Computed values

Calculations on HfPd₂Ag (space group I4/mmm, #139) with PET-OMat-S (machine-learned potential) yield a c44 of 89.13 GPa, an isotropic Poisson ratio (VRH) of 0.319, a polycrystalline P-wave velocity of 4.436 km/s, a transverse acoustic velocity vT in polycrystalline form of 2.288 km/s and a Debye temperature from elastic constants of 298.0 K.

Calculations on CaMo₂O₄ (space group I4₁/amd, #141) with LAK yield a maximum atom-resolved spin moment of 2.251 Bohr magnetons.

With HSE, we obtain for In₄NSb₃ (space group Pmm2, #25) a computed energy band gap of 0.00 eV.

With LDA, we obtain for YFe₂SiGe (space group I4mm, #107) (remark: doubtful) a maximum atom-resolved spin moment of 0.000 Bohr magnetons.

Calculations on ordered Ga₀.₇₅Al₀.₂₅P₀.₅As₀.₅ (space group P3m1, #156) (+1.6% strain applied along the [11̄00] axis) with r²SCAN yield an atomic volume of 21.7 Å3/atom.

With PBE0, we obtain for InAl2GaBAs5 (space group Cm) a computed energy band gap of 1.94 eV.

With PET-OMat-S (machine-learned potential), we obtain for lithium stannate (space group Cmmm, #65) (under uniaxial strain of +2.4% in the [100] direction, other dimensions fixed) an E_strain of 4.520 meV atom⁻¹ and an axial stress under uniaxial loading (tensile positive) of 5.359 GPa.

Calculations on RbTlGeCl₅Br (space group Imm2, #44) with MVS yield a conduction-band effective mass of 0.61 m₀.